1. ZrAg4As3 (space group No. 11): r2SCAN+rVV10 ΔHf -0.27 eV/atom
2. BaSrNi2O4 (space group No. 139), (112) face: r2SCAN meta-GGA E_surf 0.65 J/m^2
3. HfMo2Mn (space group No. 1): r2SCAN meta-GGA cell volume per atom 17.2 A^3/atom
4. ordered Hf0.8Zr0.2C (space group No. 87): r2SCAN meta-GGA ΔHf -1.07 eV/atom